Within r2SCAN meta-GGA, Ba2PdPtIn4 (Amm2) is found to have a reflectance at 450 nm of 50 %, a reflectance at 550 nm of 50 %, a reflectance at 633 nm of 53 % and a reflectance at 650 nm of 54 %. Within r²SCAN+rVV10, La6As5F (C2/m) is found to have a reflectance at 450 nm of 30 %, a reflectance at 550 nm of 31 %, a reflectance at 633 nm of 29 % and a reflectance at 650 nm of 29 %. Within r2SCAN meta-GGA, BaLa5 (P4/mmm) is found to have a reflectance at 450 nm of 68 %, a reflectance at 550 nm of 66 %, a reflectance at 633 nm of 67 % and a reflectance at 650 nm of 67 %. InSn2Bi (P4/mmm) was studied in r²SCAN+rVV10, where its reflectance at 450 nm equals 79 %, its reflectance at 550 nm equals 79 %, its reflectance at 633 nm equals 80 % and its reflectance at 650 nm equals 81 %. AuZn3 (Pm-3n) was studied in r2SCAN meta-GGA, where its reflectance at 450 nm equals 72 %, its reflectance at 550 nm equals 69 %, its reflectance at 633 nm equals 66 % and its reflectance at 650 nm equals 66 %. SrAgAl2 (Cmcm) was studied in r2SCAN meta-GGA, where its reflectance at 450 nm equals 51 %, its reflectance at 550 nm equals 51 %, its reflectance at 633 nm equals 47 % and its reflectance at 650 nm equals 47 %. Within r2SCAN meta-GGA, Y3Rh3In2Sn (Amm2) is found to have a reflectance at 450 nm of 52 %, a reflectance at 550 nm of 48 %, a reflectance at 633 nm of 43 % and a reflectance at 650 nm of 44 %. Ti4WAu3 (P4/mmm) was studied in r2SCAN meta-GGA, where its reflectance at 450 nm equals 48 %, its reflectance at 550 nm equals 55 %, its reflectance at 633 nm equals 55 % and its reflectance at 650 nm equals 54 %.